orthorhombic Pb3ZnSTe3 [Amm2] by hybrid DFT (HSE06) -> atomic volume 32.5 Å³ per atom
Mg4ZnSe5 [I-4m2] by PET-OMat-S (machine-learned potential) -> formation energy per atom -1.14 eV/atom
hexagonal La3Pd2CuIn3 [P-62m], (10-10)-oriented surface, 13.2 Å thin film by SG4 -> mean density of states in a window of roughly ±0.2 eV centred on E_F 0.787 states/eV per atom
Sn2Ge2S3Se5, In(Ge) defect (next to 2 S and 4 Se) in a sheet, 1 of 4 replaced by TASK (remark: doubtful) -> E_vac − E_F 6.52 eV
Ga3Al3As2Sb4 [P3m1], Sn substituting for Ga (site 2 of 3), 1 in 12 by DFT (r2SCAN) -> a-axis length 4.258 Å, c 21.02 Å, avg. dopant–NN distance (4 neighbors) 2.754 Å, volume change per atom 1.131 %
monoclinic In2PSb [C2] by DFT-PBEsol -> Debye temperature from elastic wave velocities 229.3 K
Zn10S2TeSe7 [P1], close pair by DFT-PBEsol (remark: doubtful: the cell, or its vacuum, may be too small for this result) -> pair interaction energy (negative = attractive) -0.005 eV
WSTe, neutral Te vacancy in a sheet, 48-atom cell, from the pure elements by r²SCAN+rVV10 -> formation energy 1.62 eV
tetragonal SnGe4C [I-4m2], (100)-oriented surface, 7.6 Å layer with hydrogen surface passivation by DFT-PBEsol -> computed E_g 0.00 eV
AuTlS2 [P4/mbm], (100) surface, 14.8 Å film by hybrid DFT (HSE06) -> surface energy per unit area 0.11 J m⁻²
Ru3PtNi3Ge4 [P3m1] by hybrid DFT (HSE06) -> mean density of states in a window of roughly ±0.4 eV centred on E_F 0.498 states/eV per atom
rhombohedral Ni2AuSn4 [R-3m], Ni(i)^{0} defect, cell size N_atoms = 28 by DFT (r2SCAN) -> mean density of states in a window of roughly ±0.4 eV centred on E_F 0.357 states/eV per atom
hexagonal Ti2PtAl3 [P6_3/mmc], Al(Pt)^{0} defect, cell size N_atoms = 36 by DFT-PBEsol -> mean density of states in a window of roughly ±0.4 eV centred on E_F 0.881 states/eV per atom, spin polarisation near the Fermi level -4.29 %, largest on-site spin moment 0.270 Bohr magnetons
hexagonal Nb4NiInC2 [P-6m2], (11-20)-oriented surface, 6.2 Å thin film by SG4 -> E_vac − E_F 3.46 eV
orthorhombic Sr2HfS4 [Pbam], (100)-oriented surface, 18.2 Å thin film by DFT-PBEsol -> valence band maximum below the vacuum level 5.05 eV
tetragonal SrY3Zn4 [P4/mmm] by HISS -> mean density of states in a window of roughly ±0.4 eV centred on E_F 0.544 states/eV per atom
trigonal WMo2VS8 [P3m1], Sb(S) defect (site 4 of 8), 1 of 24 replaced by PBEsol+DMFT -> maximum PM-phase persistent d-shell moment 0.561 Bohr magnetons, largest unscreened (instantaneous) d-shell local moment 1.884 Bohr magnetons
rhombohedral MgCd2Hg2Te5 [R3m], (11-20)-oriented surface, 9.2 Å thin film by DFT (r2SCAN) -> surface energy per unit area 0.24 J m⁻²
Ce4Cu4O4Te3S [I4mm] by hybrid DFT (HSE06) -> largest on-site spin moment 0.965 Bohr magnetons
monoclinic BaPdIn [C2/m], (010)-oriented surface, 9.5 Å thin film by DFT (LDA) -> E_vac − E_F 2.74 eV
monoclinic MgAg3ZnGa [P2_1/m], (100)-oriented surface, 14.8 Å thin film by DFT (r2SCAN) -> E_vac − E_F 4.11 eV
Hg2SiTe4 [I-42m], (101) surface, 11.1 Å film by HISS (remark: doubtful: it includes the strain energy of another functional's geometry) -> surface energy per unit area 0.14 J m⁻²
La4Fe4Si5Ge3 [Cm] by SevenNet-0 (machine-learned potential) -> bulk modulus B_0 93 GPa
Cr2AlC [R-3m], (11-20) surface, 4.2 Å film by hybrid DFT (HSE06) -> net magnetization 1.43 μ_B/atom
trigonal HfZrSSe3 [P3m1], V(S)^{0} defect (next to 3 Zr), cell size N_atoms = 48 by rVV10 (remark: doubtful: the moment doesn't fit the electron count, so bands are partly filled on this k-mesh) -> total spin moment per cell 1.05 Bohr magnetons, largest on-site spin moment 0.118 Bohr magnetons
LiNbO3-type MgTiO3 [R3c], (11-20) surface, 5.1 Å film by LDA+U -> E_vac − E_CBM 3.26 eV
triclinic Li5CuO4 [P-1], (100)-oriented surface, 6.6 Å thin film by PBEsol+U+D3(BJ) (remark: doubtful: it includes the strain energy of another functional's geometry) -> surface energy per unit area 1.19 J m⁻²
9R Li [R-3m], (0001) surface, 5.0 Å film by DFT (r2SCAN) -> mean density of states in a window of roughly ±0.2 eV centred on E_F 0.502 states/eV per atom
Sc4Ru2ZnGa [R-3m], Al substituting for Zn, 1 in 4 by r²SCAN+D3(BJ)-ATM -> mean density of states in a window of roughly ±0.4 eV centred on E_F 0.497 states/eV per atom
cubic MgNbCo2 [Fm-3m], (110)-oriented surface, 8.4 Å thin film by DFT-PBEsol -> mean density of states in a window of roughly ±0.2 eV centred on E_F 0.885 states/eV per atom, largest on-site spin moment 0.000 Bohr magnetons
rhombohedral Ga3Al2N3As2 [R3m], Sn(As) defect (next to 4 Ga), with 12.5% tin by DFT-PBEsol (remark: doubtful) -> mean density of states in a window of roughly ±0.4 eV centred on E_F 0.206 states/eV per atom
Co5Pt2 [C2/m] by DFT (r2SCAN) -> mean density of states in a window of roughly ±0.2 eV centred on E_F 0.825 states/eV per atom, spin polarisation near the Fermi level -68.01 %, largest on-site spin moment 1.975 Bohr magnetons